Simulation summary

PBEsol+D3(BJ) run on SrAs2Se3S (P1), P1 ordering, 36% unlike pairs finished: calculated band-gap energy = 1.02 eV
r2SCAN meta-GGA run on Al3PAs2 (I-4m2), cell parameters taken from Ga3PAs2 finished: calculated band-gap energy = 1.78 eV
DFT (PBEsol) run on K4NiO4 (C2/m), ferromagnetic order finished: calculated band-gap energy = 0.00 eV
optB88-vdW run on WMoS3Te, 2D sheet finished: calculated band-gap energy = 1.29 eV
r2SCAN meta-GGA run on MgAuAg (I4mm) finished: calculated band-gap energy = 0.00 eV
HSE06+D3 run on GeBr3 (R-3) finished: calculated band-gap energy = 3.89 eV
HSE06 hybrid DFT run on CdPb2Sn3Te5Se (Cm), on the lattice of MgPb2Sn3Te5Se finished: calculated band-gap energy = 0.67 eV
HSE06 hybrid DFT run on MnCo4MgAl2 (Pmmm) (remark: doubtful: the cell isn't fully relaxed) finished: calculated band-gap energy = 0.00 eV